Simulation summary

Within harmonic transition-state theory on r2SCAN+rVV10//rev-vdW-DF2, Si3H8* dissociation to SiH3SiHSiH3* and H* on the Ni/Si-terminated NiSi(111) surface at a preadsorbed CO coverage of 8.6 nm⁻² (in-plane cell area 1.16 nm²) (remark: the same calculation in rev-vdW-DF2 missed its lab check on clean surfaces' barriers; the surface itself rearranges; the layer rearranges into a higher form than its reference, and a lower one may exist; the barrier may be too high, as the path starts above the reactants' lowest state) is found to have a base-10 logarithm of the per-site reverse rate constant in s⁻¹ at 300 °C and unit coverages of 2.1.

H2O2* → OOH* + H* on Rh(111) at a MeCp precoverage of 1.9 nm⁻² (in-plane cell area 1.57 nm²) was studied in harmonic transition-state theory on rev-vdW-DF2 (remark: this method missed its lab check on clean surfaces' barriers; an adsorbed state may be short-lived), where its base-10 logarithm of the per-site reverse rate constant in s⁻¹ at 300 °C and unit coverages equals 6.0.